We ran SCAN+rVV10 on LaMg in Imma, No. 74 (on the lattice of LaIn) and found that its N(E) within ~0.2 eV of E_F is 0.994 states/eV per atom and its Fermi velocity averaged over the Fermi surface is 3.045 10⁵ m/s.
We ran DFT (LDA) on Ti3Pd5 in P4/mmm, No. 123 and found that its N(E) within ~0.2 eV of E_F is 0.716 states/eV per atom.
When A15 V3Ir (-1.5% uniaxial strain along [001]) is calculated with BEEF-vdW, the N(E) within ~0.2 eV of E_F is 0.681 states/eV per atom, the energy relative to the unstrained structure is 4.082 meV atom⁻¹ and the uniaxial stress (tension positive) is -6.141 GPa.
When LaPt4Al3 in R-3m, No. 166 is calculated with optB88-vdW, the N(E) within ~0.2 eV of E_F is 0.288 states/eV per atom.
We ran DFT-r2SCAN on BaZnGe3 in I4mm, No. 107 and found that its N(E) within ~0.2 eV of E_F is 0.284 states/eV per atom, its free-carrier plasma energy averaged over all directions is 5.988 eV, its ω_p (basal plane) is 7.203 eV, its bulk resistivity × MFP, directional mean is 15.06 10⁻¹⁶ Ω m² and its ρ_0λ within the basal plane is 10.71 10⁻¹⁶ Ω m².
When CrRh3 in Pm-3m is calculated with rSCAN, the N(E) within ~0.2 eV of E_F is 0.992 states/eV per atom, the Fermi velocity averaged over the Fermi surface is 4.994 10⁵ m/s, the spin polarization near the Fermi level is 22.53 % and the highest spin magnetic moment among all atomic sites is 2.862 μB.
When ordered EuPd2As0.5P1.5 in Amm2, No. 38 is calculated with DFT-r2SCAN, the N(E) within ~0.2 eV of E_F is 0.727 states/eV per atom, the spin polarization near the Fermi level is 53.96 % and the highest spin magnetic moment among all atomic sites is 6.767 μB.
We ran MN12-SX on CoCuAl2 in Cmme, No. 67 and found that its N(E) within ~0.2 eV of E_F is 0.066 states/eV per atom.